Simulation summary

excess carbon atom in a-Ru<sub>72</sub>B<sub>28</sub>, in one cell, at the highest saddle of the easiest endless path, with nearby atoms Ru 1.87, Ru 1.91, Ru 1.96, Ru 2.22 Å away, without zero-point energy
functional: RPBE on rescaled r2SCAN geometries
remark: not checked against measurements; a most stable site has a host atom moved to another place, and a lower one may have been missed; for H in metallic glasses such barriers are mostly above the measured ones; a learned potential made the glass
diffusion energy barrier: 1.38 eV

an extra F atom in amorphous Ru72B28, mean over cells, without zero-point energy
functional: r2SCAN meta-GGA
remark: not checked against measurements; a most stable site has a host atom moved to another place, and a lower one may have been missed; a site's energy may be too low, if the glass itself settled; for H in metallic glasses such barriers are mostly above the measured ones; a learned potential made the glass
diffusion energy barrier: 2.27 eV

an extra F atom in amorphous Ta75Si25, mean over cells, without zero-point energy
functional: RPBE on rescaled r2SCAN geometries
remark: not checked against measurements; a most stable site has a host atom moved to another place, and a lower one may have been missed; for H in metallic glasses such barriers are mostly above the measured ones; a learned potential made the glass
diffusion energy barrier: 1.46 eV